Calculated properties

1. O3≡Ge• dangling bond near the GeO2/Ge(110) interface, depth in a-GeO2 = 2.0 Å, relative to interface 2: HSE06 (remark: one site in one model; one charge is only metastable; this method missed its lab check; includes rebonding) mass-weighted distortion ΔQ (+1/0) 16.0 amu^½ Å
2. MgZnO2 (Pmc21) with Hf on 12.5% of the Zn sites (2.6×10²¹ cm⁻³), ordered alloy, periodic array of neutral dopants, at the undoped r2SCAN lattice, no spin-orbit coupling: HSE06 on r2SCAN geometries (remark: not checked against measurements; the host is distorted throughout the cell) ΔE_V on doping (host-core aligned) -0.204 eV, unfolded weight at the valence band edge E_v 64 %, Hf character of the VBM 0.5 %
3. Ge(111), with one H on each top Ge atom, etch step (*Ge)Si(OH)3 + HF(g) → *GeH + SiF(OH)3(g) (HF breaking the last Si-Ge back bond), 1.25 nm² cell: rev-vdW-DF2//r2SCAN+rVV10 (remark: r2SCAN+rVV10 missed its lab check on barriers) E_act (adsorbed reactants → TS) 1.47 eV, transition-state energy relative to the separated reactants 0.98 eV, energy barrier for the back reaction from the adsorbed product complex 2.17 eV
4. amorphous SiO2 of low density, reaction Si-O + NH3 → Si-NH2 + H-O of one molecule with one Si-O bond, at one 1.61 Å bond picked as typical, with the attacked Si bonded to 4 O, and the leaving O to 2 Si at an angle of 146° to the bond, in the product: r2SCAN+rVV10 (remark: the glass is a bond-switching model) r(Si_attacked–O_leaving) 2.76 angstrom, internuclear distance r between the attacked silicon and the nitrogen of the attacking molecule 1.69 angstrom, distance between the N of the molecule and the transferred H 3.35 angstrom, r(leaving O···transferred H) 0.97 angstrom
5. luzonite Ga0.75Al0.25As in P-43m, substitutional platinum impurity at the aluminum site, chemically ordered alloy: r2SCAN with HSE06 band edges lowest thermodynamically stable charge state -2 e
6. aqueous conversion of [Ta(C9H6NO)(OH)4] (distorted octahedral, singlet, ligand bound by 1 phenolic O and 1 ring N) to [TaO(C9H6NO)(OH)2] (square pyramidal, singlet, ligand bound by 1 phenolic O and 1 ring N), balanced by liquid water; ligand, in any protonation state: 8-hydroxyquinolinate: r2SCAN-D4/SMD//B3LYP-D4 with no outer waters (remark: not checked against measurements) standard Gibbs energy change (ΔG°, 25 °C) 23.5 kJ mol⁻¹
7. Si2Cl6 on unpassivated hexagonal La2O3(0001), coverage 0.83 per nm², reacted: split into Si2Cl4 (on La and O) and 2 × Cl (on La), 2 Si-Cl bonds opened: HSE06-D3//r2SCAN+rVV10 (remark: not checked against measurements; other products may be lower) reaction energy for chemisorption from the gas, with reaction at the surface (negative = exothermic) -5.32 eV
8. non-crystalline In–Ga–Zn oxide with [In]:[Ga]:[Zn] = 3:2:1, O atom (neighbours Ga at 1.80 Å (which has 4 O), In at 2.04 Å (5 O), In at 2.13 Å (4 O); 2.54 Å from the defect) at interstitial H (charge -1; as H on metal; nearest metals Zn at 1.8 Å, In at 1.9 Å, Ga at 2.6 Å, Ga at 3.0 Å and In at 3.0 Å): r2SCAN (remark: not checked against measurements; a learned potential made the glass; usually not the lowest form at this charge; without the cell's charged background, about 0.2 eV higher per unit of positive charge; with the core hole its sign may differ) ΔE_B(O 1s, initial state) with respect to the pristine-film O average -0.23 eV, O 1s binding energy shift in the initial-state approximation, relative to the same atom without the defect -0.32 eV